Within HSE06, a dangling bond on a Ge atom back-bonded to two Ge and one Si, near the interface between SiO2 and unstrained Si0.25Ge0.75(001) (0.5 Å into the Si0.25Ge0.75 from interface 2, total charge +1, reaction: Ge-H + H on an anion → bare Ge + H2) (remark: one path at one site in one model; this method missed its lab check) is found to have an initial-state energy relative to an isolated neutral dangling bond, gas-phase H2 and a hole at the valence-band maximum of Si0.25Ge0.75 of 0.17 eV, a transition-state energy relative to an isolated neutral dangling bond, gas-phase H2 and a hole at the valence-band maximum of Si0.25Ge0.75 of 0.61 eV and a final-state energy relative to the isolated neutral dangling bond, gas-phase H2 and a hole at the Si0.25Ge0.75 VBM of 0.35 eV.